Computed values

rutile-type TiO2 with 1 substitutional Al on the Ti sublattice and 1 interstitial H per 8-formula-unit cell, (101) film strained to lattice-match SnO2, minimum-energy configuration among those sampled, P1 space group by DFT-PBEsol (remark: not checked against measurements; for one orientation of the dopants; the film keeps a shear from its dopants' order) -> strain imposed on the film's plane through the basal lattice constant (positive if tensile) 3.97 %, strain imposed on the film's plane through lattice constant c (positive if tensile) 9.43 %